Simulation summary

free-standing (111) slab of polar orthorhombic (Pca21) ZrO<sub>2</sub> with 6 cation layers, polar axis c, with 1 × (OH⁻ added on the positive face and H⁺ added on the negative face), doped with 2 N for O and 1 O vacancy per 46 Å² cell, dopants in the outermost cation layer at the polarization's positive face by r²SCAN+rVV10 (remark: not checked against measurements; includes a lasting rearrangement of the host) -> mean cation coordination number of N 4, avg. bond length (N) 2.130 Å, mean QTAIM charge of N -1.66 e, mean number of cations bound to NH 3, mean bond length of NH 2.31 Å, mean Bader charge of NH -1.26 e
free-standing (101) slab of tetragonal (P42/nmc) Hf<sub>0.5</sub>Zr<sub>0.5</sub>O<sub>2</sub> with 6 cation layers, indexed on a 3.6 × 3.6 × 5.2 Å cell, Hf and Zr in alternate planes, with 2 H2O taken up on each face, doped with 2 N for O and 1 O vacancy per 45 Å² cell, dopants in the second cation layer at the face with the higher vacuum level before doping by r²SCAN+rVV10 (remark: not checked against measurements; includes a lasting rearrangement of the host) -> mean cation coordination number of N 4, avg. bond length (N) 2.145 Å, mean QTAIM charge of N -1.71 e, separation of the closest N–V_O pair 2.32 Å, d<sub>min</sub>(N–N) 2.72 Å, shortest distance from O vacancy to N 3.43 Å